With DFT (r2SCAN), we obtain for cubic HfCu4Al in F-43m a mean density of states in a window of roughly ±0.2 eV centred on EF of 0.436 states/eV per atom, an orientationally averaged unscreened plasma frequency of 4.019 eV and a ρ × λ (directional average) of 14.15 10⁻¹⁶ Ω m².
Calculations on tetragonal PdPtAgIn in I4/mmm with DFT (PBEsol) yield a mean density of states in a window of roughly ±0.2 eV centred on EF of 0.294 states/eV per atom, an isotropic shear modulus μ (Hill approximation) of 44.92 GPa, a polycrystalline Young's modulus (Hill) of 123.3 GPa, a C11 of 218.0 GPa, a C12 of 109.3 GPa and a C13 of 153.0 GPa.
Calculations on orthorhombic PdTe2 (palladium ditelluride) in Pnnm with hybrid DFT (HSE06) (remark: doubtful: it relaxed to a cell whose proportions differ from the given one's by over 8%) yield a mean density of states in a window of roughly ±0.2 eV centred on EF of 0.294 states/eV per atom.
Calculations on trigonal BaMgAu2In2 in P-3m1 with AM05 yield a mean density of states in a window of roughly ±0.2 eV centred on EF of 0.466 states/eV per atom.
With DFT (r2SCAN), we obtain for hexagonal Ti4GaGe in P-6m2 (lattice fixed to that of Ti4GaSn) a mean density of states in a window of roughly ±0.2 eV centred on EF of 0.951 states/eV per atom.
With SCAN, we obtain for trigonal La2Ir in P-3m1 a mean density of states in a window of roughly ±0.2 eV centred on EF of 0.677 states/eV per atom and an average Fermi velocity of 4.613 10⁵ m/s.
With DFT (PBEsol), we obtain for ZrZn2Ga in I4/mmm (on the lattice of ZrAu2Ga) a mean density of states in a window of roughly ±0.2 eV centred on EF of 0.533 states/eV per atom, an average Fermi velocity of 5.028 10⁵ m/s, an orientationally averaged unscreened plasma frequency of 4.936 eV, an intraband plasma frequency ωp (E ∥ ab) of 4.607 eV, an intraband plasma frequency ωp (E ∥ c) of 5.534 eV and a ρ × λ (directional average) of 11.67 10⁻¹⁶ Ω m².
Calculations on hexagonal AgLuZn in P-62m with HISS (remark: doubtful) yield a mean density of states in a window of roughly ±0.2 eV centred on EF of 0.460 states/eV per atom.
Calculations on hexagonal Hf3TiC2N2 in P-6m2 with SG4 yield a mean density of states in a window of roughly ±0.2 eV centred on EF of 0.303 states/eV per atom.
With SOGGA11, we obtain for tetragonal BaTa2P2 in I4/mmm a mean density of states in a window of roughly ±0.2 eV centred on EF of 0.428 states/eV per atom.
Calculations on L11 PtCu in R-3m (at 9 GPa) with TM yield a mean density of states in a window of roughly ±0.2 eV centred on EF of 0.404 states/eV per atom and an average Fermi velocity of 7.720 10⁵ m/s.
Calculations on cubic MgY3C in Pm-3m (uniaxial strain ε = +2% along [110]) with AM05 yield a mean density of states in a window of roughly ±0.2 eV centred on EF of 1.361 states/eV per atom, a strain energy Es of 2.353 meV/atom and an applied uniaxial stress (σ > 0 for tension) of 1.774 GPa.
With r²SCAN+rVV10, we obtain for orthorhombic SrNiPtZn2 in Cmcm (remark: doubtful) a mean density of states in a window of roughly ±0.2 eV centred on EF of 0.328 states/eV per atom.
With DFT (LDA), we obtain for tetragonal InAlSn2 in P4/mmm a mean density of states in a window of roughly ±0.2 eV centred on EF of 0.451 states/eV per atom.
Calculations on tetragonal LaRhSi3 in I4mm with r²SCAN-L yield a mean density of states in a window of roughly ±0.2 eV centred on EF of 0.365 states/eV per atom.
With r²SCAN+SOC, we obtain for orthorhombic Sc3Sb2Se in Immm (uniaxial strain ε = -1.2% along [100]) a mean density of states in a window of roughly ±0.2 eV centred on EF of 0.367 states/eV per atom, a strain energy Es of 1.024 meV/atom and an applied uniaxial stress (σ > 0 for tension) of -1.204 GPa.
With DFT (LDA), we obtain for cubic BaSr3Pd in Pm-3m a mean density of states in a window of roughly ±0.2 eV centred on EF of 0.770 states/eV per atom, an isotropic shear modulus μ (Hill approximation) of 11.79 GPa, a polycrystalline Young's modulus (Hill) of 30.18 GPa, a C11 of 43.58 GPa, a C12 of 12.47 GPa and a C44 of 9.79 GPa.
Calculations on Ta2NbAsB2 in Amm2 with DFT (r2SCAN) yield a mean density of states in a window of roughly ±0.2 eV centred on EF of 0.708 states/eV per atom.
With hybrid DFT (HSE06), we obtain for HfPdNiGa in F-43m a mean density of states in a window of roughly ±0.2 eV centred on EF of 0.458 states/eV per atom and an average Fermi velocity of 5.132 10⁵ m/s.
Calculations on rhombohedral Si5C3 in R3m (+2% uniaxial deformation along [0001], cell otherwise fixed) with rMS-RPBEl yield a mean density of states in a window of roughly ±0.2 eV centred on EF of 0.165 states/eV per atom.
Calculations on cubic VRuAgZn in F-43m with EV93 yield a mean density of states in a window of roughly ±0.2 eV centred on EF of 0.847 states/eV per atom, an average Fermi velocity of 2.923 10⁵ m/s, a spin polarization ratio near the Fermi energy of 25.16 % and a largest atomic spin magnetic moment of 1.408 μ_B.
With DFT (LDA), we obtain for tetragonal In3WTe2 in I4/mmm a mean density of states in a window of roughly ±0.2 eV centred on EF of 0.838 states/eV per atom.
Calculations on orthorhombic VCo2 in Immm (lattice fixed to that of WCo2) with AM05 yield a mean density of states in a window of roughly ±0.2 eV centred on EF of 1.541 states/eV per atom, an average Fermi velocity of 2.277 10⁵ m/s, a spin polarization ratio near the Fermi energy of -37.62 % and a largest atomic spin magnetic moment of 1.011 μ_B.
Calculations on orthorhombic La3SnC in Imm2 (lattice fixed to that of La3SnO) with SG4 yield a mean density of states in a window of roughly ±0.2 eV centred on EF of 0.797 states/eV per atom.
With r²SCAN+rVV10, we obtain for tetragonal Sc2TiN3 in I4/mmm a mean density of states in a window of roughly ±0.2 eV centred on EF of 0.219 states/eV per atom.
Calculations on tetragonal Ba2TaS2Se2 in I4/mmm with DFT (PBEsol) yield a mean density of states in a window of roughly ±0.2 eV centred on EF of 0.473 states/eV per atom, an isotropic shear modulus μ (Hill approximation) of 32.22 GPa, a polycrystalline Young's modulus (Hill) of 83.14 GPa, a C11 of 151.1 GPa, a C12 of 41.34 GPa and a C13 of 27.73 GPa.
Calculations on ZrNbCB in P4/mmm with DFT (r2SCAN) yield a mean density of states in a window of roughly ±0.2 eV centred on EF of 0.203 states/eV per atom, an average Fermi velocity of 4.579 10⁵ m/s, an orientationally averaged unscreened plasma frequency of 3.340 eV, an intraband plasma frequency ωp (E ∥ ab) of 3.386 eV, an intraband plasma frequency ωp (E ∥ c) of 3.246 eV and a ρ × λ (directional average) of 24.74 10⁻¹⁶ Ω m².
Calculations on rhombohedral As2Sb2S3 in R-3m with DFT (LDA) yield a mean density of states in a window of roughly ±0.2 eV centred on EF of 0.110 states/eV per atom.
Calculations on cubic Mg4LaY in F-43m (-3% isotropic strain within the (110) plane) with DFT (LDA) yield a mean density of states in a window of roughly ±0.2 eV centred on EF of 1.064 states/eV per atom.
Calculations on Na2Rh in Fm-3m (at 1 GPa) with TASK yield a mean density of states in a window of roughly ±0.2 eV centred on EF of 1.492 states/eV per atom, an average Fermi velocity of 1.033 10⁵ m/s, a spin polarization ratio near the Fermi energy of -99.62 % and a largest atomic spin magnetic moment of 0.889 μ_B.
With r²SCAN+SOC, we obtain for orthorhombic La2Cu3Ge in Pmm2 a mean density of states in a window of roughly ±0.2 eV centred on EF of 0.532 states/eV per atom.
Calculations on orthorhombic OsB2 in Pmmn (at 3 GPa) with DFT (r2SCAN) yield a mean density of states in a window of roughly ±0.2 eV centred on EF of 0.184 states/eV per atom, an orientationally averaged unscreened plasma frequency of 4.638 eV and a ρ × λ (directional average) of 15.58 10⁻¹⁶ Ω m².